Formula	Symmetry	Functional	Result
ordered K1.5Li0.5PuSe3	C2/m	r2SCAN+rVV10	b-axis hole mass m_h,b 6.1 m0; m_h at 4° to [100] 6.7 m0; hole eff. mass (4° from ab-plane normal) 28 m0
BaAl2Se4	Cccm	r2SCAN+rVV10	b-axis hole mass m_h,b 0.82 m0; m_h* along c 1.3 m0; a-axis hole mass m_h,a 1.5 m0
CuZrTiO5	P212121	r²SCAN	b-axis hole mass m_h,b 9.4 m0; m_h* along c 10 m0; a-axis hole mass m_h,a 17 m0
InGa2I3	I4/mmm	r2SCAN+rVV10	hole eff. mass (ab plane) 0.21 m0; m_h* along c 0.53 m0
Ca3Cd4ZnO8	C2/m	r²SCAN	m_h* along c 0.65 m0; b-axis hole mass m_h,b 0.92 m0; m_h* normal to the bc plane 12 m0
CaAlIO6	P-31c	r²SCAN	hole eff. mass (ab plane) 9.8 m0; m_h* along c 7.4 m0
Hf2ZrNi4Sb4	I-42m	r²SCAN	hole eff. mass (ab plane) 0.54 m0; m_h* along c 2.6 m0
CsK2BO3	Pmmn	r²SCAN	a-axis hole mass m_h,a 2.6 m0; m_h* along c 8.4 m0; b-axis hole mass m_h,b 8.6 m0